Formula; Symmetry; System; Functional; Result
Nb4Ta3Mo2; P-3m1; on the lattice of Nb4W3Mo2; r2SCAN+SOC; density of states within about 0.2 eV of the Fermi energy 0.982 states/eV per atom
BaMgAu2; R-3m; -; DFT-LDA; "density of states within about 0.2 eV of the Fermi energy 0.476 states/eV per atom; mean Fermi velocity ⟨vF⟩ 6.263 10⁵ m/s"